Simulation summary

- [1-10]-axis Σ11 (113) symmetric tilt CSL boundary with boron solute atoms in body-centred cubic molybdenum, 1.01 at/nm² of solute: RPBE (remark: the same calculation in r2SCAN missed its lab check) segregation energy from its most stable site in bulk Mo (negative if bound) (most stable site) -3.46 eV